Calculated properties

HSE06 run on monoclinic HfO2 [P21/c], Al on Hf's site next to Sc on Hf's site, charge -1, spin 1/2, about C1 symmetry, nucleus: O with 3 Hf at 2.10 to 2.14 Å and 1 O at 2.16 Å, 2.16 Å from the atom with the most spin (remark: this charge is never the stable one) finished: local p-channel spin population (PAW-sphere projection) = 0.307 electrons
HSE06 run on alpha-alumina, (F_{O}–Hf_{Al}) defect complex, charge -1, spin 1/2, about C1 symmetry, nucleus: O with 4 Al at 1.87 to 2.01 Å, 3.32 Å from the atom with the most spin finished: local p-channel spin population (PAW-sphere projection) = 0.027 electrons
HSE06 run on monoclinic zirconia [P21/c], (Ti_{Zr}–Y_{Zr}) defect complex, charge 0, spin 1/2, about C1 symmetry, nucleus: O with 3 Zr at 2.18 to 2.22 Å and 1 O at 2.33 Å, with the most spin (remark: a lower, rearranged state exists) finished: local p-channel spin population (PAW-sphere projection) = 0.601 electrons
HSE06 run on 2H-aluminum nitride, (B_{Al}–N_{i}) defect complex, charge +2, spin 1/2, about Cs symmetry, nucleus: N with 1 N at 1.40 Å and 3 Al at 1.90 to 2.09 Å, 1.4 Å from the atom with the most spin finished: local p-channel spin population (PAW-sphere projection) = 0.081 electrons
HSE06 run on A-lanthanum oxide, point defect Ge_{La}, charge -2, spin 1/2, about C1 symmetry, nucleus: O with 1 Ge at 1.94 Å and 3 La at 2.37 to 2.55 Å, 1.94 Å from the atom with the most spin (remark: this charge is never the stable one) finished: local p-channel spin population (PAW-sphere projection) = 0.044 electrons
HSE06 run on ordered Hf0.5Zr0.5O2 [Pc], (C_{O}–W_{Hf}) defect complex, polar orthorhombic phase, Hf and Zr in alternate (001) planes, charge +1, spin 1/2, on the O site with 2 Hf and 1 Zr at a mean 2.11 Å, about C1 symmetry, nucleus: O with 1 W at 2.07 Å, 1 Hf at 2.08 Å and 1 Zr at 2.22 Å, 2.6 Å from the atom with the most spin (remark: this charge is never the stable one) finished: local p-channel spin population (PAW-sphere projection) = 0.054 electrons
HSE06 run on β-Si3N4 [P63/m], Ge on Si's site next to Si on N's site, charge +2, spin 1/2, on the N site with 3 Si at a mean 1.74 Å, about Cs symmetry, nucleus: N with 3 Si at 1.74 to 1.75 Å, 2.74 Å from the atom with the most spin, mean of 2 alike finished: local p-channel spin population (PAW-sphere projection) = 0.048 electrons
HSE06 run on zircon-type hafnium silicate, (Si_{Hf}–Si_{Hf}) defect complex, charge -1, spin 1/2, about C1 symmetry, nucleus: O with 2 Si at 1.66 to 1.67 Å and 1 Hf at 2.31 Å, 1.67 Å from the atom with the most spin (remark: this charge is never the stable one) finished: local p-channel spin population (PAW-sphere projection) = 0.027 electrons
HSE06 run on beta-Ga2O3 [C2/m], Be on Ga's site, charge +1, spin 1, on the Ga site with 4 O at a mean 1.84 Å, about C1 symmetry, nucleus: O with 3 Ga at 1.87 to 1.99 Å, 4.65 Å from the atom with the most spin (remark: a lower, rearranged state exists) finished: local p-channel spin population (PAW-sphere projection) = 0.186 electrons
HSE06 run on α-quartz silica [P3221], (Ga_{Si}–S_{O}) defect complex, charge +2, spin 1/2, about C1 symmetry, nucleus: O with 2 Si at 1.62 Å, 2.86 Å from the atom with the most spin finished: local p-channel spin population (PAW-sphere projection) = 0.019 electrons
HSE06 run on B4 zinc oxide, (Ag_{Zn}–N_{O}) defect complex, charge +2, spin 1, about Cs symmetry, nucleus: O with 4 Zn at 1.90 to 2.01 Å, 2.86 Å from the atom with the most spin, mean of 2 alike finished: local p-channel spin population (PAW-sphere projection) = 0.015 electrons
HSE06 run on cubic yttrium oxide, (N_{O}–Si_{Y}) defect complex, charge +3, spin 1/2, on the Y site with 6 O at a mean 2.28 Å, about C1 symmetry, nucleus: O with 1 N at 1.38 Å and 3 Y at 2.30 to 2.55 Å, 1.38 Å from the atom with the most spin finished: local p-channel spin population (PAW-sphere projection) = 0.152 electrons